Computed values

acetone adsorbed on Mo(110), with half a layer of O in threefold hollows (2×1), coverage 0.89 per nm², intact
functional: r2SCAN+rVV10
d_min(O_ads-Mo_surf): 2.19 Å
largest Δr(C–O) upon adsorption: 0.043 Å
largest adsorption-induced change in C-C bond length: -0.031 Å